CuAl2AsSe2 in I-4m2, tetragonal by HSE06 => theoretical Eg (direct) 1.849 eV